First-principles data

crystal & space group & system & method & remark & result \\
\hline
α-Al$_{2}$O$_{3}$ & R$\bar{3}$c, #167 & point defect Ni$_{\mathrm{i}}$, charge state +2, 2 unpaired electrons & HSE06 (partly with r2SCAN force constants) + T-matrix & not checked against measurements; the defect's scattering is probably a little low; a charged defect's resonance can depend on the cell's size; leaves out scattering by the defect's spin or reorientation & f$_{res}$,min from the phonon scattering phase shifts, sharp or broad resonance 6.0 THz \\
GaN & - & As$_{\mathrm{N}}$–Cd$_{\mathrm{Ga}}$ pair, charge 0, spin 1/2, about Cs symmetry, nucleus: N with 3 Ga at 1.90 to 1.92 Å and 1 Cd at 2.12 Å, 3.47 Å from the atom with the most spin, mean of 3 alike & HSE06 & - & isotropic part of the nitrogen-14 hyperfine tensor 5.42 MHz; dipolar hyperfine coupling T of ¹⁴N (A∥ = A$_{iso}$ + 2T) 3.71 MHz; C$_{Q}$(¹⁴N) -0.65 MHz; asymmetry parameter of the electric-field-gradient (EFG) tensor 0.48; Voronoi atomic spin population ρ 0.067 electrons; atomic s spin population ρ$_{s}$ (PAW sphere) 0.003 electrons \\
CH$_{3}$OH(ads) → CH$_{3}$O(ads) + H(ads) on Ru(0001) at a CH$_{2}$CHCH$_{2}$ precoverage of 2.9 nm⁻² & - & A = 1.02 nm² & rev-vdW-DF2 & this method missed its lab check on clean surfaces' barriers & barrier height from the adsorbed reactant to the transition state 0.53 eV; reverse barrier referenced to the products adsorbed separately 1.28 eV \\
reaction SiH3N(CH3)2* → SiH2N(CH3)2* + H* on Si-terminated PtSi(011) (axes b < a < c) precovered with 3.8 PF3 per nm² & - & A = 1.58 nm² & harmonic transition-state theory on rev-vdW-DF2 & this method missed its lab check on clean surfaces' barriers; the layer rearranges into a lower form than its reference; counts from the reactant's rearranged layer; may be too fast, as any rise to the separated fragments isn't counted & decadic logarithm of the forward rate coefficient in s⁻¹ at 200 °C 4.0; decadic logarithm of the forward rate coefficient in s⁻¹ at 300 °C 5.4; decadic logarithm of the forward rate coefficient in s⁻¹ at 400 °C 6.4 \\
single Cr atom adsorbed at the B step edge (triangular microfacet) of Au(111) & - & - & transition-state theory on PBEsol with r2SCAN+rVV10's prefactor & the same calculation in r2SCAN+rVV10 missed its lab check on barriers; the prefactor is assumed, and may be tenfold off & k$_{ex}$,down per path (T = 25 °C) 8.5e+09 s⁻¹; k$_{ex}$,down per path (T = 100 °C) 2.6e+10 s⁻¹; k$_{ex}$,down per path (T = 250 °C) 9.1e+10 s⁻¹ \\
adsorbate-free Rh(111) surface & - & ordered monolayer of the phosphonic acid C12H24F3O3P (R-PO(OH)2 → RPO3H* + ½ H2, R = 12,12,12-trifluorododecyl) & rev-vdW-DF2 & not checked against measurements; a small difference, which magnifies errors & differential reaction energy per molecule from 3.22 to 4.02 molecules/nm² (negative = favorable) -2.5 eV; differential reaction energy per molecule from 4.02 to 4.60 molecules/nm² (negative = favorable) -2.0 eV \\
[Au(NH$_{2}$OH)(OH)] in aqueous solution & - & linear, singlet, ligand bound by 1 amine N, protonated at O on N; ligand, in any protonation state: hydroxylamine & ωB97M-V/SMD//B3LYP-D4 with no outer waters & - & E(HOMO) -9.547 eV; orbital energy of the possibly diffuse LUMO 1.064 eV; continuum solvation energy -90.1 kJ mol⁻¹; electric dipole moment 8.35 D \\
amorphous phase of La$_{2}$Si$_{2}$O$_{7}$ & - & reaction Si-O + CH3OH → Si-OCH3 + H-O of one molecule with one Si-O bond, at one 1.63 Å bond picked for a low transition state and for a low product, with the attacked Si bonded to 4 O, and the leaving O to 1 Si and 2 La at angles of 100° and 130° to the bond & r2SCAN on r2SCAN+rVV10 geometries & the same calculation in r2SCAN+rVV10 missed its lab check on reaction energies; a learned potential made the glass; other bonds change too; the search is unsure in glasses with a metal; includes a lasting rearrangement of the glass & reaction energy ΔE referenced to the isolated molecule and the bare glass, negative if favorable -0.34 eV \\
GaSb (F-43m) with 6.25% of the Sb atoms replaced by Si (1.1×10²¹ cm⁻³) & - & neutral dopants in a periodic supercell, lattice constants fixed at the undoped r2SCAN+rVV10 values, without SOC & LAK on r2SCAN geometries & not checked against measurements & CBM-referenced L-valley energy of the dopant-free host 0.132 eV; shift of the L-point conduction band valley relative to E$_{C}$ after doping -0.013 eV; height of the valley at 0.81 of the Γ-to-X distance above the bottom of the conduction band in the pure host 0.467 eV; Δ(E$_{valley}$ − E$_{c}$), doped minus undoped, for the CB valley at 0.81 of Γ→X -0.018 eV \\
shorted parallel-plate capacitor made of (0001)-oriented WZ Al$_{0.67}$Sc$_{0.33}$N and (111)-oriented, titanium-terminated TiN electrodes & - & 8 cation planes thick, ordered alloy with zigzag chains of the rarer cation, rock-salt TiN strained to fit the film, abrupt single-domain model, with W in place of the metal of the electrode's first plane at its top interface, at the bottom electrode & RPBE on r2SCAN+rVV10 geometries & the same calculation in r2SCAN+rVV10 missed its lab check; the electrode is strained by up to 5.6%; an electrode reconstructed; includes any change in the interface's bonding & change in the interfacial barrier E$_{C}$ − E$_{F}$ on ferroelectric switching (P away from minus toward the electrode) -0.95 eV \\
Al(N(CH3)2)3 adsorbed on Al/Sc-terminated Al3Sc(111) precovered with 7.9 Br per nm² & - & 2.03 nm² cell & r2SCAN+rVV10//rev-vdW-DF2 & the same calculation in rev-vdW-DF2 missed its lab check on clean surfaces & surface binding energy of the adsorbate, E$_{b}$ (negative if bound) -0.77 eV \\
ZrN & Fm$\bar{3}$m, #225 & freestanding 2.98 nm (100) film, number of atomic layers N = 13 & r2SCAN & - & geometry-optimised interlayer separation (layers 1 and 2 from the top) 2.261 Å; geometry-optimised interlayer separation (layers 2 and 3 from the top) 2.296 Å; geometry-optimised interlayer separation (layers 3 and 4 from the top) 2.289 Å \\
AlN & - & Y$_{\mathrm{Al}}$–V$_{\mathrm{Al}}$ pair, charge 0, spin 3/2, about Cs symmetry, nucleus: Y with 5 N at 2.15 to 2.61 Å, part of the defect, 4.28 Å from the atom with the most spin & PBEsol on HSE06 geometries & - & Voronoi atomic spin population ρ 0.006 electrons \\
(101) surface of α-cristobalite SiO$_{2}$ with 4.9 Q³ silanols per nm² & - & reaction O-W(NtBu)2(NMe2)* + H2O2 → O-W(NtBu)2(OOH)* + HNMe2 (co-reactant's ligand exchange; following O-H* + W(NtBu)2(NMe2)2 → O-W(NtBu)2(NMe2)* + HNMe2; the grafted W is bonded to one O of the surface), simulation cell of area 1.63 nm² & r2SCAN+rVV10 & - & zero-point energy correction to the activation barrier from the adsorbed state -0.08 eV; ZPE contribution to the barrier height measured from the separated reactants 0.00 eV; zero-point energy correction to the adsorption energy before reaction 0.07 eV; ΔE$_{ZPE}$ of reaction, separated products minus separated reactants 0.03 eV \\
amorphous ZrF4 & - & reaction Zr(NMe2)* + F* + HNMe2(g) → Zr(NMe2)2* + HF(g) at a top Zr atom (originally bonded to 6 F), 1.39 nm² cell & rev-vdW-DF2//r2SCAN+rVV10 & not checked against measurements; a state may be metastable; one site of one small amorphous model & reaction energy of ligand uptake 1.14 eV \\
Zr(CH3O)(MeCp)(CH3) adsorbed on Si-terminated ZrSi2(021) (axes c < a < b) & - & - & rev-vdW-DF2 & - & maximum C-C bond length within the adsorbate 1.50 Å; length of the Zr–O bond in the adsorbed state 2.15 Å; length of the C–O bond in the adsorbed state 1.42 Å \\